Simulation summary

Si(111), with one OH on each top Si atom, one impact of a neutral 25 eV Ar atom, incident along the normal, aimed at a point 0.1 Å from the highest Si atom, on a line that passes 0.70 Å from H 2.1 Å above the top and 0.18 Å from O 1.7 Å above the top, slab at 0 K by r2SCAN molecular dynamics (remark: one trajectory, not a mean) -> maximum H recoil energy in the slab 1.58 eV